compound & space group & case & functional & remark & formation enthalpy [eV] \\
\hline
Ca4PAsBr2 & P2/m & neutral missing calcium atom (next to 1 As, 3 Br and 2 P), 32-atom supercell, referenced to the pure elements & DFT-PBEsol & - & 4.60 \\
Ti2NbHfO8 & Pmm2 & neutral missing oxygen atom (site 6 of 8), 24-atom supercell, referenced to the pure elements & MACE-MPA-0 (machine-learned potential) & - & 5.96 \\
Ge4Si11C & Cm & neutral missing germanium atom (site 2 of 4), 32-atom supercell, referenced to the pure elements & DFT-PBEsol & - & 2.51 \\
Zn7Se6Te & Imm2 & neutral missing zinc atom (site 4 of 4), 28-atom supercell, referenced to the pure elements & r²SCAN+rVV10 & - & 3.57 \\
InPdPtY & P63mc & neutral missing platinum atom, 32-atom supercell, referenced to the pure elements & DFT-HSE06 & doubtful: it includes the strain energy of another functional's geometry & 2.22 \\
Mo7W & R-3m & neutral missing molybdenum atom (site 2 of 3), molybdenum-rich, 32 atoms/cell & PET-OMat-S (machine-learned potential) & - & 3.02 \\
FeBaO6I & P312 & neutral native barium interstitial, 27-atom supercell, referenced to the pure elements & DFT-PBEsol & not the ground state & -2.85 \\
B1 LaS & - & neutral missing lanthanum atom, sulfur-rich, 32 atoms/cell & r²SCAN+SOC & doubtful: it includes the strain energy of another functional's geometry & -2.43 \\
SnNiRhLaSb & P4/nmm & neutral rhodium antisite on the antimony site, 30-atom supercell, referenced to the pure elements & DFT-r2SCAN & - & 2.61 \\
Ba5Sr2Ca5 & C2/m & neutral Ca-on-Ba antisite (next to 2 Ba, 8 Ca and 4 Sr), 36-atom cell, from the pure elements & r²SCAN+SOC & doubtful: it includes the strain energy of another functional's geometry & 0.14 \\
In2Sc2Y3N7 & R3m & neutral indium antisite on the scandium site (site 1 of 2), 42-atom supercell, referenced to the pure elements & DFT-PBEsol & - & 4.33 \\
AlGa2As2Sb & Pm & neutral missing aluminum atom (next to 3 As and 1 Sb), 24-atom supercell, referenced to the pure elements & WC & doubtful: it includes the strain energy of another functional's geometry & 2.76 \\
W2SeTe3 & P-3m1 & neutral tungsten antisite on the tellurium site (site 1 of 3), 48-atom supercell, referenced to the pure elements & r²SCAN+rVV10 & - & 4.86 \\
Ag5BiTe6 & C2/m & neutral Te vacancy (site 2 of 2), 36-atom cell, from the pure elements & TM & doubtful: it includes the strain energy of another functional's geometry & 0.94 \\
Y2PdAg & P4/mmm & neutral Pd-on-Y antisite, 32-atom cell, from the pure elements & DFT-PBEsol & - & 0.27 \\
HfPd5Zn & P4/mmm & neutral Hf vacancy, 28-atom cell, from the pure elements & DFT-r2SCAN & - & 5.48 \\
WK3S4 & I-43m & neutral sulfur antisite on the tungsten site, 32-atom supercell, referenced to the pure elements & DFT-r2SCAN & - & 3.05 \\
Co5Ru4NbTa2 & Pm & neutral missing ruthenium atom (next to 6 Co, 1 Nb, 2 Ru and 3 Ta), 24-atom supercell, referenced to the pure elements & PET-OMat-S (machine-learned potential) & - & 1.89 \\
SnZn2SiN4 & I-4 & neutral zinc antisite on the silicon site, 40-atom supercell, referenced to the pure elements & optB86b-vdW & doubtful: it includes the strain energy of another functional's geometry & 6.12 \\
Ta3VCr7Al & P3m1 & neutral Cr vacancy (site 2 of 3), 36-atom cell, from the pure elements & DFT-r2SCAN & - & 2.78 \\
SnIn3Ag10Sb2 & Pm & neutral oxygen interstitial, 32-atom supercell, referenced to the pure elements & DFT-PBEsol & doubtful: a reported test of magnetic order or of stability may not show what is said of it & -0.87 \\
IrTa2B2 & P4/mbm & neutral missing iridium atom, 30-atom supercell, referenced to the pure elements & DFT-r2SCAN & - & 3.32 \\
Y4Sc3InN8 & R3m & neutral N vacancy (site 5 of 8), 48-atom cell, from the pure elements & r²SCAN+SOC & doubtful: it includes the strain energy of another functional's geometry & 3.79 \\
SiAs & - & neutral missing silicon atom (site 2 of 3) in a sheet, arsenic-rich, 36 atoms/cell & DFT-PBEsol & - & 1.88 \\
Al6CoSi2 & P31m & neutral missing aluminum atom (12-fold site), 27-atom supercell, referenced to the pure elements & DFT-r2SCAN & - & 1.67 \\
HfOsP & P31m & neutral P vacancy (next to 3 Hf and 6 Os), 27-atom cell, from the pure elements & DFT-r2SCAN & - & 0.85 \\
InIr4Ti3 & P4/mmm & neutral missing titanium atom (site 3 of 3), 32-atom supercell, referenced to the pure elements & DFT-PBEsol & - & 3.43 \\
Sr3SbBr3 & Pm-3m & neutral missing strontium atom, 28-atom supercell, referenced to the pure elements & DFT-r2SCAN & - & 5.07 \\
TiIn2ZnO6 & R3 & neutral native oxygen interstitial, 40-atom supercell, referenced to the pure elements & DFT-r2SCAN & - & 1.49 \\
Pd9TiMg2 & P4/mmm & neutral titanium antisite on the palladium site (site 1 of 4), 48-atom supercell, referenced to the pure elements & PET-OMAD-S (machine-learned potential) & - & -0.66 \\
BaCu2Al3 & P6/mmm & neutral Cu vacancy, 36-atom cell, from the pure elements & PET-OMat-S (machine-learned potential) & - & 0.85 \\
Ni4HfSi2 & P42/mnm & neutral missing nickel atom, 28-atom supercell, referenced to the pure elements & AM05 & doubtful: it includes the strain energy of another functional's geometry & 2.24 \\